Computed values

CsYIn2I6 [R3] was studied in r²SCAN+rVV10, where its cell volume per atom equals 47 Å³/atom.

ZrPt5Si [P4/mmm, No. 123] was studied in r²SCAN, where its cell volume per atom equals 16 Å³/atom.

Cu4Au3Zn4 [Immm, No. 71] was studied in r²SCAN, where its cell volume per atom equals 14 Å³/atom.

Nb4AuSiC2 [P-6m2] was studied in r²SCAN, where its cell volume per atom equals 14 Å³/atom.